DFT results

Formula; Symmetry; Case; Theory; Result
α-Ti; P63/mmc; -; DFT (PBEsol); lowest optical phonon frequency at Γ (imaginary shown as negative) 128.5 cm-1
NiAl₂; No. 139; +2.25% shear deformation between [001] and [100]; PW91; lowest optical phonon frequency at Γ (imaginary shown as negative) 202.0 cm-1
CrF₂; No. 14; (100) in-plane biaxial strain of -1.2%; CHGNet 0.3.0+D3(BJ) (machine-learned potential); lowest optical phonon frequency at Γ (imaginary shown as negative) 98.69 cm-1
Sb3As; R-3m; -1.5% biaxial strain in the (0001) plane; DFT-LDA; lowest optical phonon frequency at Γ (imaginary shown as negative) 43.53 cm-1
Al₂AsSb; No. 115; under uniaxial strain of +2% in the [110] direction, other dimensions fixed; PET-MAD-S 1.6 (machine-learned potential); lowest optical phonon frequency at Γ (imaginary shown as negative) 84.40 cm-1
NbSi₃C₄; No. 156; -; GFN1-xTB (tight binding); lowest optical phonon frequency at Γ (imaginary shown as negative) 93.74 cm-1
LaYAl2O6; R32; -; DFT (PBEsol); "lowest optical phonon frequency at Γ (imaginary shown as negative) -87.81 cm-1; direction-averaged optical dielectric constant 4.497"
SnGeSiN₄; No. 6; -; PET-OMat-S+D3(BJ) (machine-learned potential); lowest optical phonon frequency at Γ (imaginary shown as negative) 75.76 cm-1
PtZnSn8; C222; -; PET-OMat-S (machine-learned potential); lowest optical phonon frequency at Γ (imaginary shown as negative) 39.96 cm-1
WS₂; -; free-standing 2D crystal, biaxial in-plane strain ε = +1%; DFT (PBE); lowest optical phonon frequency at Γ (imaginary shown as negative) 283.8 cm-1
Ba₄Co₂P₃Cl₃; No. 12; -; SevenNet-l3i5 (machine-learned potential); lowest optical phonon frequency at Γ (imaginary shown as negative) 21.96 cm-1
GaAlSb2; P3m1; -; PET-OMat-S (machine-learned potential); lowest optical phonon frequency at Γ (imaginary shown as negative) 45.82 cm-1
ZnSiN2; R3m; -; DFT (PBEsol); lowest optical phonon frequency at Γ (imaginary shown as negative) 165.2 cm-1
Al₂SeS; -; free-standing 2D crystal; DFT (PBE); lowest optical phonon frequency at Γ (imaginary shown as negative) 72.10 cm-1
MoSSe; -; sheet, -1% biaxial strain in its plane; GFN1-xTB (tight binding); lowest optical phonon frequency at Γ (imaginary shown as negative) 177.6 cm-1
Al8P3As5; Amm2; -; DFT (PBEsol); lowest optical phonon frequency at Γ (imaginary shown as negative) 76.07 cm-1
antifluorite Na₂Te; -; -; DFT (PBE); "lowest optical phonon frequency at Γ (imaginary shown as negative) 133.1 cm-1; direction-averaged optical dielectric constant 4.309; long-wavelength index of refraction (isotropic average) 2.076; birefringence (ne − no) 0.000"
rutile TiO₂; -; +5.4% shear deformation between [110] and [001]; vdW-DF; lowest optical phonon frequency at Γ (imaginary shown as negative) -171.2 cm-1
wurtzite MgO; P63mc; -; DFT (PBEsol); lowest optical phonon frequency at Γ (imaginary shown as negative) 190.6 cm-1
tetrataenite (NiFe); -; (001) in-plane biaxial strain of +0.5%; EAM (force field); lowest optical phonon frequency at Γ (imaginary shown as negative) 202.2 cm-1
SrMg₂N₂; No. 164; (0001) in-plane biaxial strain of -1.2%; DFT (PBE); "lowest optical phonon frequency at Γ (imaginary shown as negative) 131.7 cm-1; direction-averaged optical dielectric constant 6.132; long-wavelength index of refraction (isotropic average) 2.476"
BeCdZnS₃; No. 156; -; MACE-MPA-0 (machine-learned potential); lowest optical phonon frequency at Γ (imaginary shown as negative) 49.11 cm-1
Ga₅As₄Sb; No. 8; -; PET-OMat-S (machine-learned potential); lowest optical phonon frequency at Γ (imaginary shown as negative) 54.94 cm-1
Co3Pt2Ni3; P4mm; -; PET-OMat-S (machine-learned potential); lowest optical phonon frequency at Γ (imaginary shown as negative) 100.3 cm-1